Simulation summary

compound, symmetry, case, functional, remark, surface energy [J/m²]
HfWO4, "P4/nmm, no. 129", "(100) facet, 5.3 Å film", DFT (PBEsol), "doubtful: the cells may differ in a second way, such as a distortion that only some of them made, so their differences needn't come from the stated change", 1.81